Simulation summary

1. Rh2TeO6 in No. 162: r²SCAN+rVV10 rigidity modulus 54 GPa, Young modulus 133 GPa